perovskite-type BaZrO3 in which calcium replaces 4 of the barium atoms in 8 formula units, one special quasirandom structure relaxed to zero stress, space group Pm, pseudocubic a ≤ b ≤ c by DFT-PBEsol (remark: not checked against measurements; the perovskite cell's tilts and polarity may come from its cation order) → avg. ∠M–X–M (X = anion linking MX₆ octahedra) 155.0 degrees, maximum lattice angle deviation from 90° 0.1 degrees